| Crystal | Space group | Method | Result |
|---|---|---|---|
| YPd9Ag2 | P4/mmm | r2SCAN | occupation n_4d per Y atom 1.9; E_F-referenced center of mass of the occupied Y 4d partial DOS -2.82 eV; occupation n_4d per Pd atom 9.4; E_F-referenced center of mass of the occupied Pd 4d partial DOS -2.34 eV; occupation n_4d per Ag atom 9.8; E_F-referenced center of mass of the occupied Ag 4d partial DOS -4.26 eV |
| Pt₃CuSn | C2/c | r2SCAN | occupation n_5p per Sn atom 2.7; E_F-referenced center of mass of the occupied Sn 5p partial DOS -4.97 eV |